{"compound": "H-terminated 4H-SiC(0001) (one H per surface Si)", "system": "N atom (in C6H18HfN3; bonded to 2 C and Hf; one of 3 alike) of the adsorbed product of the step Si-H* + Hf(NMe2)4 → Si-Hf(NMe2)3* + HNMe2, adsorbed at an areal density of 1.02/nm²", "method": "r²SCAN on r²SCAN+rVV10 geometries", "remark": "the product may have lower forms", "ground-state q_Bader(N) [e]": -1.28, "QTAIM charge of N in the presence of the core hole, including the hole's charge [e]": -1.19, "Bader electrons gained by the adsorbate upon core-hole creation (overestimates the charge transfer)": 0.20}
{"compound": "Al/Pd-terminated B20 PdAl(100) with a flat, clean surface", "system": "cut with its top layer 0.96 Å above the next (Al/Pd) layer, primitive surface cell", "method": "r²SCAN + Boltzmann transport", "remark": "this method missed its lab check on pure metals; leaves out conduction by topological surface states", "degree of diffuse electron scattering, 1 - p (0 when purely specular)": 0.363, "one surface's contribution to (ρ − ρ_0)d in a thick film, averaged over all current directions [μΩ cm nm]": 12.79, "Δρ·d per surface (thick-film limit, current along the less resistive of two orthogonal surface axes) [μΩ cm nm]": 12.55, "thick-film (ρ − ρ_bulk)·d per surface for current along the more resistive of two perpendicular in-plane axes [μΩ cm nm]": 13.04, "unrelaxed 1 − p, with p the Fuchs specularity parameter (0 for specular reflection)": 0.346, "(ρ − ρ_bulk)·d per surface of a thick film in the fully diffuse limit [μΩ cm nm]": 35.23}